Compound, Case, Theory, Remark, Result
CH2 adsorbed on C-precovered Ir(111) with 3.9 C atoms per nm², 1.03 nm² cell, RPBE//rev-vdW-DF2, the same calculation in rev-vdW-DF2 missed its lab check on clean surfaces; an adsorbed state may be short-lived; the search may have missed a lower arrangement of the layer, formation energy with CH4(g) and H2(g) as reference states 1.41 eV; ΔE_ads relative to the clean surface (positive = weaker adsorption) 0.29 eV
MoI2 adsorbed on Mo(110), -, rev-vdW-DF2, "this method missed its lab check; a bond is so stretched that an adsorbate may be little more than its pieces; some starts fell apart, so it may be short-lived", "E_form (ref. Mo(s), HI(g), H2(g)) -4.01 eV"